DFT results

indium tin antimonide InSnSb (P3m1) | r2SCAN meta-GGA | T<sub>c</sub> (μ* = 0.10) 2.5 K | T<sub>c</sub> (μ* = 0.16) 1.2 K
SrAl4O7 (C2/c), holes | HSE06 + SOC | thermoelectric power at 600 K and a carrier density of 1e+18 cm⁻³ 716 μV K⁻¹ | thermoelectric power at 600 K and a carrier density of 1e+19 cm⁻³ 517 μV K⁻¹ | thermoelectric power at 600 K and a carrier density of 1e+20 cm⁻³ 317 μV K⁻¹ | thermoelectric power at 600 K and a carrier density of 1e+21 cm⁻³ 106 μV K⁻¹